Calculated properties

PBE+U run on ordered EuCd₀.₄Zn₀.₆ [P4/mmm] finished: net magnetic moment μ = 3.62 μB per atom